DFT results

| crystal | space group | method | formation enthalpy [eV atom⁻¹] |
|---|---|---|---|
| Y2CrGaC | P4/mmm, no. 123 | r2SCAN | -0.45 |